Computed values

## Sr2BiNbO6 in P1
r²SCAN results
magnetic moment per atom: 0.00 μB/atom

## B$_{2}$LaN$_{3}$ in Cmc2$_{1}$, #36
r²SCAN results
magnetic moment per atom: 0.00 μB/atom

## CClSc$_{2}$ in P6$_{3}$/mmc, #194
r²SCAN results
magnetic moment per atom: 0.00 μB/atom

## AlNa$_{3}$P$_{2}$ in Ibam, #72
HSE06+D3 results
magnetic moment per atom: 0.00 μB/atom